How well do first-principles methods describe InCl3 (C2/m)?

Density. Calculations give 3.316 g/cm³ with HSE06+D3, 3.44 g/cm³ with optB86b-vdW, 3.27 g/cm³ with DFT (r2SCAN), 3.43 g/cm³ with rev-vdW-DF2, 3.49 g/cm³ with r2SCAN+rVV10 and 2.85 g/cm³ with DFT (PBE). Experiment gives 3.45 g/cm³ (monoclinic, 293 K) and 3.46 g/cm³ (298 K).

Formation energy. Calculations give -1.45 eV/atom with r2SCAN+D4, -1.157 eV/atom with DFT (PBE), -1.428 eV/atom with r2SCAN0, -1.33 eV/atom with RPA, on the r2SCAN+rVV10 structure, -1.104 eV/atom with MACE-MPA-0 (a learned potential that was trained on PBE), at its own relaxed structure and not DFT's, -1.399 eV/atom with DFT (r2SCAN), -1.4 eV/atom with PET-MAD (a learned potential that was trained on r2SCAN), at its own relaxed structure and not DFT's, -1.248 eV/atom with hybrid DFT (HSE06), -1.264 eV/atom with rev-vdW-DF2, -1.246 eV/atom with BEEF-vdW, -1.187 eV/atom with DFT (PBEsol), -1.385 eV/atom with PET-OMATPES (a learned potential that was trained on r2SCAN), at its own relaxed structure and not DFT's, -1.26 eV/atom with PBE0 and -1.321 eV/atom with optB88-vdW. In the lab it is -537 kJ/mol, or -1.39 eV/atom (formation enthalpy, 298 K) and -128.4 kcal/mol, or -1.392 eV/atom (formation enthalpy, 298 K).

Cohesive energy. Calculations give 3.05 eV/atom with AFQMC, on the r2SCAN+rVV10 structure, 2.81 eV/atom with DFT (PBE), 2.82 eV/atom with RPA, on the r2SCAN+rVV10 structure, 2.97 eV/atom with DFT (r2SCAN), 3.04 eV/atom with diffusion Monte Carlo, on the r2SCAN+rVV10 structure and 3.11 eV/atom with r2SCAN+rVV10. In the lab it is 2.92 eV per atom (heats of formation).